Simulation summary

At the r²SCAN+rVV10 level, ScInTe3 in R3m shows a calculated monolayer Eg,dir − Eg of 0.18 eV, an ionisation energy of a free-standing layer of 5.15 eV, a work function difference ΔΦ between the two faces of a free-standing layer of 1.59 eV, a calculated bandgap difference ΔEg (isolated layer minus bulk crystal) of -0.09 eV and a net magnetic moment per unit area of a freestanding monolayer of 0 μB per nm².